crystal, symmetry, case, method, remark, result
the aqueous cleavage of the Ge-N bond of Ge(OH)3-NHGeH3 (a cluster model of germanium oxynitride) by HF2⁻, -, "3 further explicit waters, etchant at 1 mol/L, associative path", LC-ωPBE-D3(BJ)/SMD//B3LYP-D4, this method missed its lab check, Gibbs free energy of the product complex relative to the separated reactants at 25 °C -20.9 kJ/mol
amorphous Si4O5N2, -, "reaction Si-N + NH3 → Si-NH2 + H-N of one molecule with one Si-N bond, at one 1.71 Å bond picked as typical, with the attacked Si bonded to 4 N, and the leaving N to 3 Si at angles of 113° and 129° to the bond", r2SCAN+rVV10, "a learned potential made the glass; other bonds change too; rough, as the saddle's unstable mode wasn't resolved; the attacked bond doesn't fully break", ZPE of the transition state minus that of the free gas and the empty glass 0.13 eV
the gas-phase dissociative ionization e⁻ + In(OAc) → In + OAc⁺ (rearranged) + 2 e⁻, -, -, CCSD(T)//ωB97X-D3(BJ), not checked against measurements, thermochemical threshold at 0 K 12.09 eV
the aqueous equilibrium [In(NH3)(H2O)5]³⁺ ⇌ [In(NH3)(OH)(H2O)4]²⁺ + H⁺, -, -, ωB97M-V/SMD//B3LYP-D4 with 12 explicit outer waters plus a DLPNO-CCSD(T) correction found without them, the same calculation in ωB97M-V/SMD missed its lab check; the method's mean absolute error on like measurements is 1.9 log units, "dissociation constant (pKa, 25 °C) 2.8"
diamond cubic Si, Fd-3m, "Sb on Si's site next to interstitial Cl, net spin 1 μB at charge +1 and 0 μB at charge 0, in a metastable form at charge 0", r2SCAN + one-dimensional multiphonon theory with HSE06 coupling, "one charge is never the lowest (negative U); the pair isn't bound at some charges; one vibration describes it poorly; from an extrapolated curve; other routes probably dominate; near or past the s-wave limit, so it only shows fast capture; such values missed their lab check badly, and real capture can be far faster", "direct NMP electron capture cross section, 300 K, charge state +1 2.5e-13 cm²"
a-Ga-Zn-O (cation ratio Ga:Zn = 1:2), -, "Ga atom (bonded to 4 O; 3.63 Å from the defect) at an O vacancy holding one H (charge +1; as H on metal; the missing O was bonded to 2 Ga and 2 Zn; nearest metals Ga at 1.7 Å, Zn at 2.5 Å, Zn at 2.7 Å, Zn at 3.4 Å and Ga at 3.6 Å)", DFT-r2SCAN, "not checked against measurements; a learned potential made the glass; includes a lasting rearrangement of the glass; without the cell's charged background, about 0.2 eV higher per unit of positive charge; with the core hole its sign may differ", initial-state ΔBE(Ga 1s) vs. the Ga mean in the defect-free film -0.20 eV; initial-state Ga 1s core-level binding energy shift relative to the same atom in the defect-free structure -0.13 eV
"vacancy-compensated Zn-doped wurtzite AlN (Zn on 18.8% of cation sites, vacancies on 6.25% of N sites)", -, "stress-free, one quasi-random Al39Zn9N45 cell", DFT-PBEsol, -, "ε_11^S (static, ⊥ c) 8.51; static dielectric constant parallel to c at constant strain, ε_∥^S 10.41"
a-Al2O3 with OH coverage of 7.2 nm⁻², -, "C atom (in C3H7Cl2Si; bonded to 3 H and C) of reacted Si(nPr)Cl3 (split into C3H7Cl2Si (on O) and Cl (with no bond to the surface)), coverage 0.90 per nm²", HSE06 ΔSCF on r2SCAN+rVV10 geometries, "not checked against measurements; one small patch, and a learned potential made the glass; the surface is metastable, as it has a lower form; other products may be lower", core-level C 1s binding-energy shift (relative to C bonded to 3 H and C in gaseous Si(nPr)Cl3) -0.93 eV
α-Si3N4, -, interstitial Fe, DFT-HSE06, a lower state may be missing; less sure for a partly filled d or f shell; a charge may not be stable; the carriers may be the host's own; the host's gap may be too narrow; this method missed its lab check, charge-state transition level (-3/-4) referenced to the VBM 5.87 eV; charge-state transition level (-3/-4) under the CBM 0.26 eV
bare W(110), -, "reaction Ru(EtCp)2 → Ru(EtCp)* + EtCp* (Ru(EtCp)2 = bis(ethylcyclopentadienyl)ruthenium), 1.13 nm² cell", RPBE//r2SCAN+rVV10, r2SCAN+rVV10 missed its lab check on barriers; a higher saddle may lie on the way; crowded by its periodic images; the adsorbed molecule has a nearly broken bond, barrier height measured from the adsorbed state 0.58 eV
cubic In2O3, -, "N–H defect pair (N_{O}–H_{i}), charge 0", DFT-r2SCAN, such values missed their lab check, "initial-state O 1s core-level binding energy shift relative to the pristine crystal for an atom 2.4 Å from the defect center -0.07 eV; initial-state O 1s core-level binding energy shift relative to the pristine crystal for an atom 2.7 Å from the defect center -0.18 eV; O 1s ΔBE (initial state, defective minus perfect crystal, 2-atom average at 2.8 Å from the defect center) -0.07 eV; initial-state O 1s core-level binding energy shift relative to the pristine crystal for an atom 3.3 Å from the defect center 0.10 eV; O 1s ΔBE (initial state, defective minus perfect crystal, 2-atom average at 3.4 Å from the defect center) 0.07 eV; initial-state O 1s core-level binding energy shift relative to the pristine crystal for an atom 4.2 Å from the defect center 0.06 eV"
"P42/nmc ZrO2 containing 12.5 cation% Y, 6.25 cation% Ti and compensating vacancies on 3.12% of O sites", -, "stress-free, one quasi-random Zr26Y4Ti2O62 cell", DFT-HSE06, "not checked against measurements; the tetragonal cell is distorted, and is tetragonal only on average", "smallest pseudocubic lattice constant 5.092 Å; pseudocubic lattice parameter b_pc, with a_pc ≤ b_pc ≤ c_pc 5.118 Å; max(a_pc, b_pc, c_pc) 5.152 Å"
H interstitial near Si3N4 on both polar faces of GaN, -, "5.4 Å into the GaN from interface 2, the N face, (000-1), of GaN against Si3N4, bonded to 1 Ga + 1 N at charge +1, bonded to 3 Ga at charge -1", HISS, "one site in one model; a metastable level in HSE06; the H stays a proton, with its electrons on the stack's own atoms; the same calculation in HSE06 missed its lab check", "ε(0/-1) − E_VBM, GaN 2.38 eV"
vacant O site near the boundary between non-crystalline SiO2 and non-crystalline InGaZnO4, -, "2.2 Å into the amorphous InGaZnO4 from interface 1, at a site bonded to 1 Ga + 1 In + 1 Zn", DFT-HSE06, one site in one model; the glass itself may hold the carrier; a lower structure may be missing; this method missed its lab check, "trap energy E_T − E_V for the +2/0 transition, with respect to the a-InGaZnO4 valence band 2.57 eV; E_C − E_t (+2/0, a-InGaZnO4) 0.06 eV; trap energy E_T − E_V for the +2/0 transition, with respect to the a-SiO2 valence band 2.94 eV; E_C − E_t (+2/0, a-SiO2) 4.53 eV"
iPrOH adsorbed on bare InP(110), -, "coverage 0.68 per nm², intact", ωB97M-V//r2SCAN+rVV10, the same calculation in r2SCAN+rVV10 missed its lab check, E_ads (negative for stable adsorption) -1.17 eV
gaseous ZnEtI⁻, -, "doublet, anion of: ethyliodozinc", ωB97X-D3(BJ), -, zero-point vibrational energy 1.743 eV